Calculated properties

Formula & System & Theory & Remark & ¹⁷O Fermi contact term [MHz] & ¹⁷O hyperfine tensor eigenvalue closest to zero [MHz] & ¹⁷O hyperfine tensor eigenvalue of second-largest magnitude [MHz] & ¹⁷O hyperfine principal value (largest in magnitude) [MHz] \\
\hline
amorphous 5:1:6 indium-gallium-zinc oxide & O atom (neighbours Zn at 1.89 Å (which has 3 O), Zn at 2.03 Å (4 O), Zn at 2.05 Å (4 O), In at 2.08 Å (5 O); 3.24 Å from the defect) at an O vacancy (charge +1; the missing O was bonded to 1 In, 1 Ga and 2 Zn; nearest metals Zn at 1.8 Å, Zn at 1.8 Å, In at 2.6 Å, Ga at 2.9 Å and Zn at 3.5 Å) & LAK on r2SCAN geometries & not checked against measurements; a learned potential made the glass; it may ionize in a larger cell; this form is never the stable one in HSE06 & -38.9 & -33.3 & -33.4 & -50.2 \\